r²SCAN gives trigonal AlB$_{7}$N$_{8}$ (P3m1) (-0.5% equibiaxial strain in (0001)) a volume of 6.4 Å3/atom.
PBEsol gives hexagonal BeNaP (P$\bar{6}$m2) a volume of 17.2 Å3/atom.